crystal & system & method & shortest N-Rh bond length between adsorbate and surface [Å] & largest C-N bond length change, adsorbed minus free molecule [Å] \\
\hline
NMe3 adsorbed on bare Rh(111) & coverage 1.01 per nm², intact & r2SCAN+rVV10 & 2.20 & 0.029 \\